Simulation summary

Task: estimate the rev-vdW-DF2 result for solid Mo(C9H15N2Si)2O2 (C9H15N2Si has SMILES Cc1cccc([N-][Si](C)(C)C)n1) (molecular crystal, space group P21/c, Z = 4 in the primitive cell).
Answer: mean Mo–O bond distance 1.722 Å, mean Mo–N bond distance 2.211 Å, intermolecular d_min(O···H) 2.27 Å, intermolecular d_min(C···H) 2.73 Å, shortest intermolecular H···H distance 2.22 Å and intermolecular d_min(Mo···C) 4.18 Å

Task: estimate the scalar-relativistic PBE0 result for a single gas-phase pair of neutral Se and Au atoms (lowest electronic state found, head-on collision, vs. center-of-mass energy) (remark: not checked against measurements).
Answer: apsis of the collision at 1000 eV 0.691 Å and apsis of the collision at 3000 eV 0.509 Å

Q: What does harmonic transition-state theory on rev-vdW-DF2 give for CCN* dissociation into CN* and C* on Ru(0001) (remark: this method missed its lab check on barriers)?
A: The log10(k_f/s⁻¹) at 200 °C is 4.3, the log10(k_f/s⁻¹) at 300 °C is 5.7, the log10(k_f/s⁻¹) at 400 °C is 6.7 and the log10(k_rev/s⁻¹) at 300 °C, per site at unit coverages is -0.3.

Task: estimate the CCSD(T)//ωB97X-D3(BJ) result for the gas-phase insertion SiH3CH3 + SiH2 → CH3SiH2SiH3.
Answer: 298 K reaction enthalpy -221.7 kJ/mol

Q: What does HSE06 ΔSCF on r2SCAN+rVV10 geometries give for a surface Al atom (bonded to 3 O, and to Cl of the adsorbate; 0.5 Å above the adsorbate-free surface's top heavy atom) beside the adsorbed product of the step HfCl4 → HfCl3* + Cl* on clean α-Al2O3(0001) (adsorbate coverage of 0.73 per nm²) (remark: its lab check passed, but had no case like this; the product may have lower forms)?
A: The Al 2p3/2 binding energy shift relative to the substrate peak is -0.84 eV.

Q: What does r2SCAN+rVV10 give for a 2-atom W cluster on bare WC(0001), ending in W (minimum-energy surface-parallel geometry)?
A: The shortest W-W bond length in the cluster is 2.35 Å, the shortest distance to a surface W atom is 2.50 Å, the total Bader charge of the cluster is -0.37 e, the cluster-projected net spin moment, Hirshfeld scheme is 0.0 μB and the adhesion energy relative to the free cluster frozen in its supported geometry (positive = bound) is 9.30 eV.

Q: What does r2SCAN+rVV10 give for a free-standing (100) film of 6 cation layers cut from polar orthorhombic (Pca21) ZrO2 (polar axis c, at -1.5% biaxial strain, bare) (remark: not checked against measurements)?
A: The mean metal–ligand bond distance ⟨d⟩ in metal layer 1 numbered from the surface and averaged over the two faces is 2.046 Å, the mean metal–ligand bond distance ⟨d⟩ in metal layer 2 numbered from the surface and averaged over the two faces is 2.111 Å and the mean metal–ligand bond distance ⟨d⟩ in metal layer 3 numbered from the surface and averaged over the two faces is 2.126 Å.

Q: What does r2SCAN on HSE06 geometries give for a pair made of P replacing Si and an O vacancy defect (PSi–VO) in alpha-quartz SiO2 (space group No. 154) (charge 0, spin 1/2, about C1 symmetry, nucleus: Si with 3 O at 1.64 Å, with the most spin)?
A: The Voronoi spin population of the atom is 0.414 electrons.

Task: estimate the scalar-relativistic r2SCAN result for a single gas-phase pair of neutral V and Ta atoms (state: lowest found, energy reference: free atoms) (remark: not checked against measurements).
Answer: energy relative to the separated atoms at R = 0.3 Å 9355.1 eV, energy relative to the separated atoms at R = 0.35 Å 6228.5 eV, energy relative to the separated atoms at R = 0.4 Å 4237.4 eV, energy relative to the separated atoms at R = 0.45 Å 2945.0 eV, energy relative to the separated atoms at R = 0.5 Å 2100.2 eV and energy relative to the separated atoms at R = 0.6 Å 1136.8 eV

Task: estimate the TASK on r2SCAN geometries result for N-substituted 3C-SiC (F-43m, 0.926% of the C sublattice, dopant concentration 4.5×10²⁰ cm⁻³) (neutral dopants arranged periodically, fixed undoped r2SCAN cell, without spin-orbit interaction) (remark: not checked against measurements).
Answer: Fermi level relative to the conduction band minimum of the undoped host at the same electron concentration with a jellium background 0.325 eV

Task: estimate the PBEsol ΔSCF on r2SCAN geometries result for Sc replacing Hf (ScHf) in monoclinic HfO2 (charge -1, atom: O with 2 Hf at 2.02 to 2.10 Å and 1 Sc at 2.06 Å, 2.1 Å from the defect) (remark: such values missed their lab check).
Answer: O 1s XPS chemical shift vs. the equivalent site in the defect-free crystal -0.54 eV and O 1s BE shift referenced to the mean over O sites in the pristine host -0.77 eV

Task: estimate the LAK + Boltzmann transport with a constant mean free path result for LaPd (space group Cmcm) (r2SCAN structure, axes a < c < b) (remark: the same calculation in r2SCAN missed its lab check).
Answer: low-field ordinary Hall constant at 295 K for a field applied along the a direction (positive if hole-like) -1.75 ×10⁻¹⁰ m³/C, low-field ordinary Hall constant at 295 K for a field applied along the b direction (positive if hole-like) 0.309 ×10⁻¹⁰ m³/C, 295 K low-field ordinary Hall coefficient (B along c, electrons negative, holes positive) -0.053 ×10⁻¹⁰ m³/C and orientationally averaged weak-field ordinary Hall coefficient at 295 K -0.498 ×10⁻¹⁰ m³/C

Q: What does optB88-vdW//r2SCAN+rVV10 give for the reaction [C2H3O2]* + HfCl4 → Cl* + [C2H3O2]HfCl3* at a full inhibitor layer of acetic acid (bound by AcOH + OH* → C2H3O2* + H2O; 4.1 per nm²), less one molecule per cell, on a-MoO3 surface (4.1 OH nm⁻²) representing the native oxide of molybdenum (cell footprint 1.46 nm²) (remark: not checked against measurements; a structure isn't fully relaxed; one patch of a glass that a learned potential made; other bonds change too; the reference layer relaxed to a lower form)?
A: The final-state energy with products adsorbed, relative to reactants at infinite separation is -1.31 eV.

Task: estimate the transition-state theory on rev-vdW-DF2//r2SCAN+rVV10 result for the reaction SiH2Cl2(g) → SiH2Cl* + Cl* (dissociative adsorption) at two bonded surface atoms (bare Si and bare Si) on otherwise hydrogen-covered silicon (110) surface (cell cross-section 1.25 nm² parallel to the surface) (remark: r2SCAN+rVV10 missed its lab check on barriers).
Answer: common logarithm of the rate constant in s⁻¹ for the adsorbed reactant to cross the barrier at 800 °C 11.3 and common logarithm of the rate constant in s⁻¹ for the adsorbed reactant to cross the barrier at 1000 °C 11.4

Task: estimate the HSE06 ΔSCF result for a Si atom (bonded to 1 O at 1.64 Å and 3 Si at 2.31 to 2.33 Å; 2.2 Å into the Si from the interface) in a stack of SiO2 on Si(001) (remark: atoms' shifts narrowly missed their lab check; one small model of the interface; the frozen core made Si's shifts 12% too large in test molecules).
Answer: silicon 2p binding energy minus its average over the interior of the Si layer 0.49 eV

Q: What does B2GP-PLYP-D3(BJ)//ωB97X-D3(BJ) give for the gas-phase dissociation PH(iPr) → PH + iPr (remark: not checked against measurements)?
A: The bond dissociation energy at 0 K is 2.60 eV.

Task: estimate the DFT (r2SCAN) result for near-interface N_O in an a-Al2O3/a-InGaZnO4 stack (2.5 Å into the a-InGaZnO4 from interface 1) (remark: one site in one model; shallow levels aren't counted; includes a wider rearrangement of the stack; its depth differs with its charge).
Answer: stable charge state q at E_F = E_V (amorphous InGaZnO4) 3 e and equilibrium charge state at E_F = E_C in a-InGaZnO4 -1 e

Q: What does r2SCAN+rVV10 give for monoclinic (P21/c) Hf0.5Zr0.5O2 with Sc on 12.5% of the cation sites and compensating vacancies on 3.12% of the O sites (clamped to the polar phase's (001) plane at +2% biaxial strain, in its own lowest orientation, one quasi-random Hf14Zr14Sc4O62 cell) (remark: not checked against measurements)?
A: The pseudocubic lattice parameter, shortest axis is 5.144 Å, the length of the middle pseudocubic axis is 5.145 Å and the longest cell edge in the pseudocubic setting is 5.320 Å.

Task: estimate the transition-state theory on PBE0-D3(BJ) result for the gas-phase reaction La(NEtMe)3 → LaH(NEtMe)2 + MeN=CHMe (remark: not checked against measurements; the saddle lies below the separated products).
Answer: common logarithm of the unimolecular rate coefficient in the high-pressure limit (s⁻¹), 200 °C 0.3, common logarithm of the unimolecular rate coefficient in the high-pressure limit (s⁻¹), 300 °C 3.8 and common logarithm of the unimolecular rate coefficient in the high-pressure limit (s⁻¹), 400 °C 5.5

Task: estimate the PBE0-D3(BJ)/SMD//B3LYP-D4 result for the aqueous cleavage of the Ga-N bond of GaCl2(H2O)-NH2 (a cluster model of GaN) by acid hydrolysis with H3O⁺ (3 further explicit waters, etchant at 1 mol/L, hydrolysis) (remark: this method missed its lab check; includes the metal's uptake of water; the metal may hold too few waters).
Answer: Gibbs free energy of the reactant complex relative to the separated reactants at 25 °C 9.1 kJ/mol, Gibbs energy of the transition state relative to the separated reactants (Ga-N breaks and H transfer, 25 °C) 59.7 kJ/mol and Gibbs free energy change from the separated reactants to the product complex at 25 °C -2.4 kJ/mol

Q: What does r2SCAN on r2SCAN+rVV10 geometries give for a free-standing rutile (P42/mnm) TiO2(101) slab with 7 cation layers (clean surface) (remark: not checked against measurements; these methods wrongly put other TiO2 phases below rutile)?
A: The relative energy E_rel (bulk P42/mnm rutile = 0) is 281.6 meV per cation.

Q: What does DFT (r2SCAN) give for clean, atomically flat fcc Ir(331) (minimal surface repeat unit) (remark: not checked against measurements)?
A: The fraction of electrons reflected into a different band is 0.38.

Q: What does HISS give for V_N near the Si4O5N2/Si(001) interface (a-Si4O5N2, 0.4 Å from interface 1, 3-Si-bonded site, E_F at Si VBM, chemical potential from the N2 molecule) (remark: one site in one model; the defect moves or rebonds away from this site; not checked against measurements)?
A: The ΔH_f (q = +1) is 3.06 eV.

Q: What does ωB97M-V/C-PCM//B3LYP-D4 give for hydrolytic Si–N scission mediated by aqueous H3PO4 in a Si(NH2)F2-NHSiH3 cluster representing silicon nitride (associative attack at 1 molar etchant, with 3 more water molecules included explicitly) (remark: this method missed its lab check; the change with temperature is unreliable; probably overstates the barrier, as another protonated group would leave first; ωB97M-V's Si-N barriers are far below those from measured etch rates)?
A: The log10 of the pseudo-first-order Eyring rate constant per bond in s⁻¹ at 80 °C and 1 mol/L etchant is 1.8 and the log10 of the pseudo-first-order Eyring rate constant per bond in s⁻¹ at 160 °C and 1 mol/L etchant is 3.8.